Simulation summary

At the EAM (force field) level, WCo2Al (space group P4/mmm) shows a shear modulus (Hill average) of 47.23 GPa, a Young's modulus (Hill average) of 126.6 GPa, an elastic constant C11 of 185.6 GPa, an elastic constant C12 of 104.8 GPa, an elastic constant C13 of 120.8 GPa and an elastic constant C33 of 136.8 GPa.
At the r²SCAN0 level, Ca2BiSbO6 (space group R3) shows a calculated widest gap near the Fermi level of 4.662 eV and a calculated gap between filled and empty levels of 4.662 eV.
At the r²SCAN+rVV10 level, germanium-site lead (Pb_Ge) in HfRu2Ge (space group Fm-3m) (1 out of 8) shows a density of states within about 0.4 eV of the Fermi level of 0.191 states/eV per atom.
According to HSE06, ordered InP0.8Sb0.2 (space group Imm2) has a calculated band gap of 0.6 eV.
According to r²SCAN+SOC, InAl2N2As (space group Cm) has a density of states within about 0.4 eV of the Fermi level of 0.048 states/eV per atom.
According to HSE03, a (0001) film of Cr3N2 (about 7 Å thick, with O for the outermost N) has a density of states within about 0.2 eV of the Fermi level of 0.763 states/eV per atom.
At the HSE06 level, neutral hydrogen at an interstitial site (H_i) in KAgRuF6 (space group P312) (27-atom host supercell) (remark: doubtful) shows a calculated widest gap near the Fermi level of 1.087 eV.
According to WC, the (110) surface plane of Ni3In4 (space group C2/m) (11.6 Å thick film) has a work function of 4.0 eV.